DFT results

Formula, Symmetry, Method, Result
AgCu2La3, P-3m1, r2SCAN, spectral reflectance R(λ) at 450 nm 46 %; spectral reflectance R(λ) at 550 nm 50 %; spectral reflectance R(λ) at 633 nm 51 %; spectral reflectance R(λ) at 650 nm 52 %
La2Pt4CuGa3, P-4m2, r2SCAN, free-carrier plasma energy without interband screening 3.90 eV; lowest principal unscreened plasma frequency 3.01 eV; lowest volume plasmon energy E_p 13.21 eV; quasi-static Q_LSPR (−ε_1/ε_2) at 633 nm 0.42; total solar absorptance of an opaque surface 40 %; visible light transmittance of a 10 nm film 33 %
Mo12Ge3Si, Pmmm, r2SCAN, electric field gradient V_zz at Si -0.24 ×10²¹ V/m²; (V_xx − V_yy)/V_zz at the Si site 0.25
MgIn4SnSe8, R3m, r2SCAN+rVV10, ρλ along the worst axis 55.4 ×10⁻¹⁶ Ω m²